Computed values

The (010) surface of NiCu2Al2 [Cm] (3.5 Å film) was studied in r²SCAN+rVV10, where its surface energy equals 1.99 J/m².